| Crystal | Space group | Case | expt. | Theory | Remark | Largest spin moment on one atom [μB] |
|---|---|---|---|---|---|---|
| Cs₂NaTiCl₆(110) | Fm-3m, cubic | film thickness 14.6 Å | - | DFT-r2SCAN | - | 0.879 |
| AuCoS2 | R-3m | (10-10) surface, 3.8 Å film | - | DFT-PBEsol | - | 0.463 |
| Cu₂ZnSnS₄ | I-4, tetragonal | tungsten incorporated on the tin sublattice, 1 in every 4 substituted | - | DFT-r2SCAN | doubtful | 1.123 |
| hexagonal-diamond Ge | - | substitutional nickel, 1 in every 48 substituted | - | DFT (LDA) | - | 0.012 |
| RuAgBi₂O₆ | R3, rhombohedral | - | - | mTASK | - | 2.063 |
| elpasolite K₂NaCuF₆ | - | - | - | DFT-r2SCAN | - | 1.163 |
| elpasolite K₂NaCrF₆ | - | - | - | r2SCAN+rVV10 | - | 2.538 |
| K2NiF4 | I4/mmm | - | ordered moment = 2 μB (K2NiF4 type, for Ni) | r2SCAN+rVV10 | not the ground state | 1.726 |